DFT-r2SCAN run on Ca6 In5 Zn1 [Cmmm, #65] finished: calcium 3d density of states at the Fermi energy per eV per calcium atom = 0.34, zinc 3d density of states at the Fermi energy per eV per zinc atom = 0.005, indium 5s density of states at the Fermi energy per eV per indium atom = 0.038, indium 5p density of states at the Fermi energy per eV per indium atom = 0.49
r2SCAN+rVV10 run on Nb1 S8 Ta1 W2 [Pmm2, #25] finished: tantalum 5d density of states at the Fermi energy per eV per tantalum atom = 0.83, niobium 4d density of states at the Fermi energy per eV per niobium atom = 0.94, tungsten 5d density of states at the Fermi energy per eV per tungsten atom = 0.74, sulfur 3p density of states at the Fermi energy per eV per sulfur atom = 0.12